DFT results

Formula & System & Theory & Remark & Intensity-weighted harmonic frequency ΣI_iω_i/ΣI_i [cm-1] \\
\hline
β-Si$_3$N$_4$(0001) with 6.0 NH$_2$/nm² and 6.0 NH/nm² & band of the antisymmetric N-H stretch of weakly hydrogen-bonded NH2 bonded to Si (5 modes per cell) at the reacting site before the step N-MoF5* + NH3 → N-MoF4(NH2)* + HF (earlier: MoF6 binds at N-H and loses F as HF; one surface proton had also moved), A$_{cell}$ = 1.5 nm² & GGA-PBEsol & such values missed their lab check in r2SCAN+rVV10 & 3513 \\